DFT results

We ran HSE06-D3(BJ)//r2SCAN+rVV10 on the etch reaction NiF2(s) + H2(g) → NiHF(g) + HF(g) of NiF₂(s) in P42/mnm (remark: only r2SCAN+rVV10 has a lab check's verdict; a structure isn't fully relaxed) and found that its overall reaction energy per removed atom is 4.05 eV.
When Zn-doped AlP (F-43m, 3.8×10²⁰ cm⁻³, 1.56% of Al sites substituted) (neutral dopants in a periodic supercell, undoped r2SCAN lattice parameters, without SOC) is calculated with TASK on r2SCAN geometries (remark: the same calculation in HSE06 missed its lab check), the calculated Δ(E_C − E_V) of the pristine host with the same density p of jellium-compensated holes is 0.015 eV, the optical effective mass m*_opt of the dopant-free host with as many holes and a uniform neutralizing background is 0.619 m_e and the unscreened ħω_p (undoped host, same hole concentration in jellium) is 0.920 eV.
We ran hybrid DFT (HSE06) on the aluminum–boron complex (Al_Si–B_Si) in Si (total magnetization (μB): 0 for q = 0, 1 for q = -1) (remark: such energies were too low in their lab check) and found that its E_em^vert (e⁻ capture, initial q = 0) is 0.95 eV, its vertical absorption energy for exciting an electron from the defect at charge -1 to the conduction band is 1.10 eV and its optical ionization energy (vertical) for hole detrapping from charge 0 is 0.19 eV.
When an N atom (bonded to 4 Ga at 1.91 to 2.00 Å; 2.3 Å from the defect's centre; 6.0 Å into the GaN from the interface at the N face (000-1) of GaN) at interstitial H (charge -1; 4.7 Å into the GaN from the interface at the N face (000-1) of GaN) in a stack of GaN/Si₃N₄ heterostructure formed on the polar surfaces of GaN is calculated with HSE06 ΔSCF (remark: atoms' shifts narrowly missed their lab check; one small model of the interface), the N 1s BE shift (reference: mean line position inside defect-free GaN) is -0.60 eV.
When antimony on the zinc site in ZnO (defect charge +2, spin moment 1 μ_B, 1×10²⁰ defects per cm³, phonon-electron scattering not included) is calculated with PBEsol (partly with r2SCAN force constants) + T-matrix and Boltzmann transport (remark: the same calculation in r2SCAN missed its lab check on dopants that give free carriers; the defect's scattering is probably a little low; leaves out scattering by the defect's spin or reorientation), the mean defect-induced phonon scattering rate at 1.5 THz is 120 ns⁻¹, the mean defect-induced phonon scattering rate at 2 THz is 120 ns⁻¹, the mean defect-induced phonon scattering rate at 3 THz is 71 ns⁻¹ and the mean defect-induced phonon scattering rate at 4 THz is 57 ns⁻¹.
We ran hybrid DFT (HSE06) on Sn on Si's site next to interstitial Na in α-quartz SiO2 in P3221 (in its lowest form at each charge) (remark: not checked against measurements) and found that its ΔE_f (q = +1, E_F = E_VBM) at a hydrostatic volume change ΔV/V_0 = -1.5% is 79 meV, its ΔE_f (q = +1, E_F = E_VBM) at a hydrostatic volume change ΔV/V_0 = +1.5% is -68 meV, its strain-induced shift in formation energy under -2% in-plane biaxial strain on (001), q = +1, E_F = E_VBM is 210 meV, its strain-induced shift in formation energy under +2% in-plane biaxial strain on (001), q = +1, E_F = E_VBM is -165 meV, its change in defect formation energy at -1% strain under uniaxial stress along [100] for charge state +1, most favorable orientation, Fermi level at the VBM is -8 meV and its change in defect formation energy at +1% strain under uniaxial stress along [100] for charge state +1, most favorable orientation, Fermi level at the VBM is -62 meV.
We ran RPBE//rev-vdW-DF2 on the reaction BH₃* + F* → BH₂* + HF* on Mo(321) precovered with 10.8 F per nm² (surface cell area 1.11 nm²) and found that its E_a,rev (from separately adsorbed products) is 0.87 eV.
When the V_O+H complex in a-InGeO with In:Ge = 5:1 is calculated with DFT (r2SCAN) (remark: a learned potential made the glass; not checked against measurements; leaves out levels buried in the valence band; some of its traps are shallow in r2SCAN, and may ionise in a larger cell), the standard deviation over sites of the occupied Kohn-Sham defect level, charge -1 is 0.31 eV.
We ran HSE06 on r2SCAN geometries on an O atom (bonded to 1 In and 4 Zn; 3.10 Å from the defect) at an O vacancy (charge 0; the missing O was bonded to 2 In and 1 Zn; nearest metals In at 2.0 Å, Zn at 2.3 Å, In at 2.6 Å, Zn at 2.6 Å and In at 3.0 Å) in amorphous phase of In-Ga-Zn-O with 2:1:3 cation stoichiometry (remark: such values missed their lab check; a learned potential made the glass; it may ionize in a larger cell) and found that its electric quadrupole coupling constant C_Q of the O-17 nucleus is -1.76 MHz.
When Zn-doped AlSb (F-43m, 5.4×10²⁰ cm⁻³, 3.12% of Al sites substituted) (periodic doping, neutral charge state, lattice vectors held at pristine r2SCAN+rVV10 values, SOC off) is calculated with LAK on r2SCAN geometries (remark: the same calculation in HSE06 missed its lab check), the conductivity effective mass of the undoped host with the same number of holes in the rigid-band model is 0.421 m_e and the unscreened free-carrier plasma energy from rigid emptying of the undoped host's valence bands to the same hole concentration is 1.32 eV.
We ran DFT (r2SCAN) on the nitrogen–vacancy complex (N_P–V_In) in InP (charge -3, C3v symmetry, local vibrational mode: the highest of 2, 2-fold degenerate) and found that its fraction of the mode's kinetic energy localized on the defect's N atom is 0.94.
We ran PBEsol on r2SCAN+rVV10 geometries on rutile-phase TiO₂ in which, per 12 formula units, Sb occupies 4 of the Ti sites and 1 Ti site is left empty (lowest arrangement found, stress-free, space group Pmm2, the ideal rutile cell's axes a ≤ b) (remark: not checked against measurements; the rutile cell can't hold a distortion that may lower it) and found that its mean Born dynamical charge of titanium in the a direction is 5.36 e, its mean Born charge of titanium in the b direction is 5.36 e, its ⟨Z*_cc⟩ of Ti is 6.70 e, its mean Born dynamical charge of antimony in the a direction is 5.55 e, its mean Born charge of antimony in the b direction is 5.55 e and its ⟨Z*_cc⟩ of Sb is 5.12 e.
We ran HSE06 on r2SCAN+rVV10 geometries on Al/P co-doped tetragonal Hf₀.₅Zr₀.₅O₂ (P42/nmc) with 6.25% Al and 6.25% P on the cation sites (unstressed, disorder represented by a single Hf₁₄Zr₁₄Al₂P₂O₆₄ quasirandom cell) (remark: the same calculation in r2SCAN+rVV10 missed its lab check; the tetragonal cell is distorted, and is tetragonal only on average) and found that its energy above the polar orthorhombic phase (Pca2_1) is -98.0 meV per formula unit.
We ran HSE06 on r2SCAN geometries on an O atom (bonded to 1 In and 3 Zn; 2.85 Å from the defect) at an O vacancy holding two H (charge 0; as two H on metals; the missing O was bonded to 2 In and 2 Zn; nearest metals Zn at 2.1 Å, Zn at 2.1 Å, In at 2.2 Å, In at 2.8 Å and Zn at 3.2 Å) in amorphous In-Zn oxide (In:Zn = 1:5) (remark: such values missed their lab check; a learned potential made the glass) and found that its electric quadrupole coupling constant C_Q of the O-17 nucleus is -2.22 MHz.
When the aqueous cleavage of the Si-N bond of Si(OPO(OH)2)(OH)2-NHSiH3 (a cluster model of nitride in phosphoric acid) by OH⁻ with N(CH3)4⁺ (extra explicit H2O: 3, etchant: 1 mol/L, preassociated, mechanism: associative) is calculated with LC-ωPBE-D3(BJ)/SMD//B3LYP-D4 (remark: this method missed its lab check), the ΔG of the reactant complex vs. separated reactants (25 °C) is -94.0 kJ/mol, the G_rel of the Si–O bond-forming, H-transfer transition state TS1 (25 °C, zero at separated reactants) is -34.3 kJ/mol, the G_rel of the intermediate (adduct, 25 °C, separated reactants as reference) is -101.2 kJ/mol, the G(TS2) − G(separated reactants) for the Si–N bond-breaking step at 25 °C is -87.5 kJ/mol and the product-complex free energy at 25 °C, referenced to the free reactants is -130.0 kJ/mol.
We ran r2SCAN on HSE06 geometries on Hf on Al's site next to Mg on Al's site in wurtzite AlN in P63mc (charge -1, spin 1/2, about Cs symmetry, nucleus: Mg with 4 N at 2.01 to 2.07 Å, part of the defect, 3.11 Å from the atom with the most spin) (remark: the isotropic part lacks core polarization) and found that its ²⁵Mg isotropic hyperfine coupling constant is 0.08 MHz and its anisotropic ²⁵Mg hyperfine coupling constant b (A∥ = a + 2b) is -0.04 MHz.
We ran ωB97M-V//ωB97X-D3(BJ) on the post-reactive complex in the gas-phase abstraction reaction of B(CH₃)₃ with NH₂ to give B(CH₂)(CH₃)₂ and NH₃ (spin-1/2 state) (remark: not checked against measurements) and found that its enthalpy minus the summed enthalpies of the isolated reactants, all at 298 K is -84.6 kJ/mol.
When an ordered monolayer of the thiol C6H5F9S (R-SH → RS* + ½ H2, R = 1H,1H,2H,2H-perfluorohexyl) on bare Pt(111) (3.75 molecules per nm², 1 per cell) is calculated with optB88-vdW on rev-vdW-DF2 geometries (remark: not checked against measurements; noisy by about 0.05 eV), the substrate work function before coating is 5.98 eV.
When interstitial oxygen near the interfaces of a HfO₂/SiO₂ bilayer dielectric on Si(110) (1.1 Å into the amorphous HfO2 from interface 3, the second interface of SiO2 with HfO2, bonded to 3 Hf + 1 O at charge 0, bonded to 2 Hf at charge -2, Fermi level at the VBM of Si, against O2 molecules) is calculated with DFT (r2SCAN) (remark: one site in one model; its depth differs with its charge; not checked against measurements), the ΔH_f (q = -2) is -0.87 eV.
We ran r2SCAN+rVV10 on a bilayer of MoSiGeN4 (N-Ge-N-Mo-N-Si-N from the bottom) on WSi2N4 sliding from AbBcBbA BcCaCcB to AbBcBbA CaAbAaC stacking (sites lettered from the bottom, anions in capitals, strained to a common lattice) (remark: not checked against measurements) and found that its lattice constant a is 2.917 Å, its biaxial lattice strain on WSi₂N₄ is 0.76 %, its biaxial strain of the MoSiGeN4 (N-Ge-N-Mo-N-Si-N from the bottom) layer is -0.85 %, its magnitude of ΔV across a lone MoSiGeN₄ layer on this lattice is 0.576 V, its change in the electrostatic potential offset (upper vacuum plateau minus lower) is -223.8 mV and its half the magnitude of the change in 2D out-of-plane polarization on switching is 0.991 pC/m.
When Hf on Mo's site in MoP in P-6m2 is calculated with optB86b-vdW on r2SCAN geometries (remark: not checked against measurements), the Hf impurity formation energy, referenced to bulk Hf and bulk Mo is -0.64 eV.
We ran HISS on the hafnium–vacancy complex (Hf_In–V_Ga) in monoclinic ZnGaInO₄ in P2/m, monoclinic (ordered cation arrangement, at the In site with 6 O nearest neighbours, mean distance 2.19 Å, net magnetization 1 μB in charge state -1 and 0 μB in charge state -2) (remark: from an extrapolated curve; such barriers missed their lab check, and real ones can be far lower) and found that its hole capture barrier E_b (classical, CCD, initial charge state q = -2) is 0.13 eV.
We ran PBEsol ΔSCF on r2SCAN+rVV10 geometries on a C atom (bonded to 3 H and C; one of 2 alike) of intact adsorbed Hf(MeCp)2Me(OMe) on hydroxylated monoclinic ZrO₂(1̄11) surface (4.5 bridging OH/nm²) (surface coverage 0.75 nm⁻²) (remark: not checked against measurements) and found that its core-level C 1s binding-energy shift (relative to C bonded to 3 H and C in gaseous Hf(MeCp)2Me(OMe)) is -0.77 eV.
When AlBr₃ adsorbed on the ZrAl₃(110) surface, D0₂₃ structure, Al-terminated is calculated with detailed balance with unit sticking on optB88-vdW//rev-vdW-DF2 (remark: the same calculation in rev-vdW-DF2 missed its lab check on binding energies), the log10 of the rate constant for desorption in s⁻¹ at 200 °C is -7.4, the log10 of the rate constant for desorption in s⁻¹ at 300 °C is -3.3 and the log10 of the rate constant for desorption in s⁻¹ at 400 °C is -0.4.